Calculated properties

Compound & System & experimental value & Method & Calculated energy band gap [eV] \\
\hline
β-TaNO & uniaxial [001] strain of -3.6% & unstrained TaNO (P21/c): band gap 2.5 eV & GGA-PBEsol & 1.74 \\